Calculated properties

| Compound | Symmetry | Theory | Lowest optical phonon at the zone centre (negative if imaginary) [cm⁻¹] |
|---|---|---|---|
| ordered HgS0.4Se0.6 | No. 119 | Stillinger-Weber (force field) | 37.09 |
| ordered PbSnSeS0.5Te0.5 | No. 8 | PET-OMat-S (machine-learned potential) | -26.69 |